Simulation summary

beta-KSiH3, neutral Si vacancy defect (Vac_Si), 40-atom cell, from the pure elements by r2SCAN+D4 (remark: doubtful: it includes the strain energy of another functional's geometry) => formation energy 1.16 eV
ZnV4C2S (space group P-6m2), (11-20)-oriented surface, 6.0 Å film by DFT-r2SCAN => mean distance to the nearest neighbour 2.066 Å, distance between the film's outermost nuclei 5.703 Å, shortest distance between two atoms 1.908 Å
RbSb (space group P2_12_12_1), (001)-oriented surface, 6.4 Å film by DFT-HSE06 => surface energy 0.14 J/m2
Al3Ru6TaTi2 (space group P-3m1), (10-10)-oriented surface, 11.1 Å film by DFT-HSE06 => theoretical band gap 0.00 eV
ZnBaO2 (space group Pna2_1) by HISS => theoretical smallest direct gap 4.643 eV
NbLa2MgO6 (space group R-3), (11-20)-oriented surface, 5.7 Å film by DFT-PBEsol => electron affinity 3.02 eV
MnMoV2 (space group Fm-3m) by DFT-PBEsol => lattice constant a 5.884 Å, density 8.242 g/cm³, mean distance to the nearest neighbour 2.548 Å, shortest distance between two atoms 2.548 Å
InGaSe3 (space group Cc), neutral Se vacancy (next to 1 Ga and 1 In), 30-atom cell, from the pure elements by DFT (LDA) (remark: doubtful: it includes the strain energy of another functional's geometry) => formation energy 1.42 eV
ordered LiAlSe0.5Te1.5 (space group C2) by AM05 => formation energy -0.74 eV/atom
Sc8RuCu2 (space group P-1), neutral Sc vacancy (next to 1 Cu and 1 Ru), 33-atom cell, from the pure elements by DFT (LDA) (remark: doubtful: it includes the strain energy of another functional's geometry) => formation energy 2.39 eV
PdPtSc2 (space group P4/mmm), neutral Pd on the Pt site (Pd_Pt), 32-atom cell by DFT-r2SCAN => mean outward shift of the defect site's first shell of neighbours 0.013 Å, largest shift of a host atom 0.021 Å
hcp Ag, Sb substitutional (Sb_Ag), 2.08% Sb by DFT-HSE06 => density of states within about 0.4 eV of the Fermi level 0.234 states/eV per atom
SrGa2O4 (space group Ama2), N substituting for O (site 1 of 3), 1 in 24 by r2SCAN+D3(BJ)-ATM => net spin moment of the cell 1 μB, largest spin moment on one atom 0.655 μB
Zn5Hf4Sc (space group P4/mmm), (110)-oriented surface, 9.2 Å film by DFT-PBEsol => work function 4.21 eV
ordered HgS0.75Te0.125Se0.125 (space group Cm) by HISS => theoretical band gap 0.50 eV
Cu2SrSiS4 (space group I-42m), (100)-oriented surface, 15.3 Å film by DFT-r2SCAN => electron affinity 3.18 eV
ZnZrSc4 (space group P4/mmm), (110)-oriented surface, 4.5 Å film by PET-MAD-S 1.6 (machine-learned potential) => surface energy 1.18 J/m2
Tl2KBr3 (space group Immm) by mBEEF (remark: doubtful: it includes the strain energy of another functional's geometry) => formation energy -1.38 eV/atom
RbIO2F2 (space group Pca2_1), neutral F vacancy defect (Vac_F) (3-fold site), 24-atom cell by HISS => theoretical widest gap near the Fermi level 2.321 eV, theoretical gap between filled and empty levels 2.321 eV, net spin moment of the cell 1 μB, largest spin moment on one atom 0.143 μB
In4Bi5AgAu6 (space group Fmmm) by DFT-PBEsol => density 12.85 g/cm³, mean distance to the nearest neighbour 3.033 Å, lattice constant a 9.269 Å, lattice constant b 9.383 Å, lattice constant c 16.61 Å, mean distance from Ag to its 12 nearest neighbours 3.198 Å
ordered KNi2Te0.5Se1.5 (space group Amm2) by MS1 (remark: doubtful: it includes the strain energy of another functional's geometry) => energy of mixing from KNi2Te2 and KNi2Se2 in the I4/mmm structure -13.39 meV/atom
RhBi2 (space group P21/c), (010) surface, 6.8 Å film by DFT-HSE06 => theoretical smallest direct gap 0.343 eV
AlPdMg5 (space group P4/mmm), neutral Pd on the Al site (Pd_Al), 56-atom cell by DFT-PBEsol => density of states within about 0.4 eV of the Fermi level 0.369 states/eV per atom
GaV3C (space group Cmcm), (110)-oriented surface, 11.3 Å film by HSE12 => density of states within about 0.2 eV of the Fermi level 0.272 states/eV per atom
In4Ga2P5As (space group Pm), neutral In vacancy (site 2 of 4), 24-atom cell by DFT-r2SCAN (remark: doubtful: the moment doesn't fit the electron count, so bands are partly filled on this k-mesh) => net spin moment of the cell 0.762 μB, largest spin moment on one atom 0.172 μB
ZrFeCo4 (space group F-43m) by DFT-PBEsol => volume 12.2 Å³/atom
Mo3Ti2 (space group C2/m) by DFT-r2SCAN => volume 15.9 Å³/atom
Sr2Pt3Al4Ge (space group P-4m2), In substituting for Ge, 1 in 4 by rev-vdW-DF2 (remark: doubtful: it includes the strain energy of another functional's geometry) => substitution energy 0.31 eV
Sc2Co2Si (space group C2/c) by DFT-r2SCAN => formation energy -0.53 eV/atom
NiRbBr3 (space group P6_3/mmc) by DFT-HSE06 (remark: not the ground state) => largest spin moment on one atom 1.643 μB
β-GaSe (space group P63/mmc), B substituting for Se, 1 in 16 by DFT (LDA) (remark: doubtful: it includes the strain energy of another functional's geometry) => substitution energy 4.27 eV
Rh4YMgSb2 (space group R-3m), (11-20)-oriented surface, 6.7 Å film by DFT-r2SCAN (remark: doubtful: the cells may differ in a second way, such as a distortion that only some of them made, so their differences needn't come from the stated change) => work function 4.20 eV